Simulation summary

rev-vdW-DF2 run on NbMoSn2S5Se3 (space group Cm) finished: density = 4.950 g/cm³, mean distance to the nearest neighbour = 2.498 Å, lattice constant a = 24.26 Å, lattice constant b = 3.542 Å, lattice constant c = 6.665 Å, β of the conventional cell = 105.3 °